Simulation summary

Formula & Symmetry & Theory & Remark & Mixing energy relative to CsRbAgSb and CsKAgSb in the Ama2 structure [meV per atom] \\
\hline
Cs2KRbAg2Sb2 & Pm & SCAN & doubtful: it includes the strain energy of another functional's geometry & -0.350 \\